First-principles data

SiHCl₃ adsorbed on an isolated graphene sheet, coverage 0.77 per nm², intact by r²SCAN+rVV10 (remark: not checked against measurements) => adsorption energy (negative if bound) -0.37 eV
amorphous Al₂O₃ on an amorphous In₃GaZn₂O₈ substrate, Zn atom (bonded to 3 O at 1.86 to 2.05 Å; 2.5 Å from the defect's centre; 1.9 Å into the amorphous In3GaZn2O8 from the interface) at an O vacancy with added F (charge +1; 2.6 Å into the amorphous In3GaZn2O8 from the interface) in a stack by HSE06 ΔSCF (remark: atoms' shifts narrowly missed their lab check; one small model of the interface) => core-level Zn 2p binding-energy shift (relative to the mean line inside the amorphous In3GaZn2O8 without the defect) 0.80 eV
hydroxylated monoclinic ZrO₂(1̄11) facet bearing 4.5 bridging OH groups per square nanometer, reaction O-H* + HfCpCl3 → O-HfCl3* + CpH (HfCpCl3 = trichloro(cyclopentadienyl)hafnium), 1.33 nm² cell, gas at 10 Pa by transition-state theory on r²SCAN+rVV10 (remark: this method missed its lab check on sticking probabilities; a higher saddle may lie on the way; includes a rearrangement of the surface) => Arrhenius activation energy of the reaction from the adsorbed state (250 °C) 0.97 eV, log10 of the prefactor of the reaction from the adsorbed state in s⁻¹ (250 °C) 13.5, log10 of the rate constant of the reaction from the adsorbed state in s⁻¹ (250 °C) 4.2
amorphous WO3 with 4.1 OH per nm² (a model of tungsten's native oxide), acetylacetone (enol) adsorbed, 1.46 nm² cell by transition-state theory on optB88-vdW//r²SCAN+rVV10 (remark: not checked against measurements; one patch of a glass that a learned potential made) => Arrhenius activation energy of molecular desorption (250 °C) 1.04 eV, log10 of the rate constant of molecular desorption in s⁻¹ (150 °C) 6.3, log10 of the rate constant of molecular desorption in s⁻¹ (250 °C) 8.7, log10 of the rate constant of molecular desorption in s⁻¹ (350 °C) 10.3, log10 of the rate constant of molecular desorption in s⁻¹ (450 °C) 11.4
third transition state in the aqueous cleavage of the Si-O bond of Si(NHSiH3)(OSiH3)(OH)-OSiH3 (a cluster model of silicon oxynitride) by HF, 3 further explicit waters, etchant at 1 mol/L, associative path; at this point: Si-O breaks by B3LYP-D4/C-PCM => Si-O distance (bond to the leaving group) 2.253 Å, magnitude of the imaginary frequency 79 cm-1
anatase-phase TiO₂, (112) film at -2% biaxial strain, space group C2/c by G0W0@PBEsol on r²SCAN+rVV10 geometries (remark: not checked against measurements) => calculated band gap 3.85 eV
amorphous form of InGaZnO₄, O atom (bonded to 1 In, 1 Ga and 1 Zn; 2.82 Å from the defect) at interstitial H (charge -1; as a hydroxyl; nearest metals Ga at 2.4 Å, Ga at 2.4 Å, Zn at 2.6 Å, Zn at 3.1 Å and Zn at 3.1 Å) by r2SCAN meta-GGA (remark: not checked against measurements; a learned potential made the glass; metals trap two of the electrons, and in HSE06 such forms are almost never as stable as charge +1; includes a lasting rearrangement of the glass; without the cell's charged background, about 0.2 eV higher per unit of positive charge; with the core hole its sign may differ) => initial-state O 1s binding-energy shift (relative to its element's mean in the defect-free film) -0.32 eV, initial-state O 1s binding-energy shift (relative to the same atom without the defect) -0.24 eV
Si-terminated IrSi(011) slab with Pt substituted at one Si site 2.7 Å below the surface, axes b < a < c by BEEF-vdW on rescaled rev-vdW-DF2 geometries (remark: the same calculation in rev-vdW-DF2 missed its lab check on pure metals; reference state: a whole plane shifted sideways, so it may depend on the slab's size) => segregation energy (from the like site 4.5 Å deep, negative if this site is favored) -0.04 eV
amorphous In2O3, O atom (bonded to 4 In; 2.35 Å from the defect) at an O vacancy (charge +2; the missing O was bonded to 3 In; nearest metals In at 2.2 Å, In at 2.6 Å, In at 2.7 Å, In at 3.4 Å and In at 3.7 Å) by HSE06 on r²SCAN geometries (remark: such values missed their lab check; a learned potential made the glass; includes a lasting rearrangement of the glass) => quadrupole coupling C_Q of ¹⁷O 4.09 MHz
the reaction Al(CH3CH(CH2)CH3)(CH3CH(CH3)O)* → Al(CH3CH(CH2)CH3)* + CH3CH(CH3)O* on Al-terminated γ-TiAl(110) by harmonic transition-state theory on rev-vdW-DF2 (remark: this method missed its lab check on barriers) => log10 of the forward rate constant in s⁻¹ (200 °C) 6.2, log10 of the forward rate constant in s⁻¹ (300 °C) 7.3, log10 of the forward rate constant in s⁻¹ (400 °C) 8.0, log10 of the backward rate constant in s⁻¹ (300 °C, per site at unit coverages) 8.7
O vacancy near the amorphous Al₂O₃/amorphous InGa₃Zn₂O₈ interface, 3.9 Å into the amorphous InGa3Zn2O8 from interface 2, at a site bonded to 2 Ga + 1 Zn by HISS (remark: one site in one model; shallow levels aren't counted; a lower structure may be missing) => stable charge with the Fermi level at the VBM of amorphous InGa3Zn2O8 2 e, stable charge with the Fermi level at the CBM of amorphous InGa3Zn2O8 0.00 e
lone rhodium adatom at a B step on Rh(111) whose edge has cobalt in every second site by transition-state theory on r²SCAN+rVV10 with PBEsol's prefactor (remark: this method missed its lab check on barriers; the added element's arrangement is assumed; the prefactor is assumed, and may be tenfold off; only a scale, as the barrier is under 3 kT) => rate per path of descending the step by exchange (25 °C) 5.7e+11 s⁻¹, rate per path of descending the step by exchange (100 °C) 7.5e+11 s⁻¹, rate per path of descending the step by exchange (250 °C) 1e+12 s⁻¹, rate per path of descending the step by exchange (400 °C) 1.2e+12 s⁻¹
HCN on N-terminated ε-TaN(101̄1) by r²SCAN+rVV10//rev-vdW-DF2 (remark: the same calculation in rev-vdW-DF2 missed its lab check) => adsorption energy (negative if bound) -3.65 eV, formation energy (against CH4(g), NH3(g) and H2(g)) -0.07 eV
Ru_5 cluster supported on a MoS₂ monolayer, unreacted with the surface by r²SCAN+rVV10 (remark: this method missed its lab check) => energy of the heaped or upright form less the flat-lying form -1.38 eV
layered hexagonal (held flat) GaN with Er on 16.7% of the cation sites, stress-free, one quasi-random Ga40Er8N48 cell by r²SCAN+rVV10 (remark: not checked against measurements) => lattice constant a 3.414 Å, lattice constant c 4.723 Å
2H-AlN, substitutional Hf impurity at the Al site neighboring a substitutional O impurity at the N site, in its lowest form at each charge by HSE06 hybrid DFT (remark: not checked against measurements) => relaxation volume (charge +1, Fermi level at the valence band top) 8.5 Å³, relaxation volume (charge +1, Fermi level at the conduction band bottom) 15.5 Å³, slope of the formation energy with tensile biaxial strain in the (001) plane (charge +1, Fermi level at the valence band top) -101 meV/%, slope of the formation energy with tensile strain under uniaxial stress along [100] (charge +1, Fermi level at the valence band top, minimum over orientations) -49 meV/%, slope of the formation energy with tensile strain under uniaxial stress along [100] (charge +1, Fermi level at the valence band top, maximum over orientations) -20 meV/%